Calculated properties

According to r²SCAN, NbSb2Sn2Zr in P4mm, no. 99 (at the lattice parameters of ZrNbGe2Sb2) has a minimum optical phonon frequency ω_min at the Γ point (imaginary modes negative) of 98.68 cm⁻¹.